HSE06 gives interstitial C next to interstitial F in diamond cubic Si (Fd-3m) (charge 0, spin 1/2, about Cs symmetry, nucleus: Si with 4 Si at 2.34 to 2.36 Å, 3.32 Å from the atom with the most spin, mean of 2 alike) (remark: sensitive to the k-mesh; the isotropic part lacks core polarization) a smallest-magnitude principal value of the ²⁹Si hyperfine tensor of -23.6 MHz, a ²⁹Si hyperfine parameter A$_2$ (principal values ordered by magnitude) of -24.3 MHz and a largest-magnitude principal value of the ²⁹Si hyperfine tensor of -36.6 MHz.